Calculated properties

W on Se's site in free-standing monolayer WSe2 (2H) under 4% biaxial tension by DFT-HSE06 (remark: such sites, shapes and spins missed their lab check) -> total spin moment, charge state +2 0.0 μB, total spin moment, charge state +1 1 μB, total spin moment, charge state 0 0.0 μB, total spin moment, charge state -1 1 μB
interstitial H near the interface of amorphous Al2O3 on amorphous In3GaZn2O8, 3.2 Å into the amorphous Al2O3 from interface 1, bonded to 1 O at charge +1, bonded to 2 Al + 1 Zn at charge -1 by DFT-HSE06 (remark: one site in one model; its depth differs with its charge) -> net spin magnetic moment in charge state -1 0.00 μB, nearest-neighbour distance of the H atom (H–Al), q = -1 1.676 Å, IAO partial charge on H (charge state -1) -0.32 e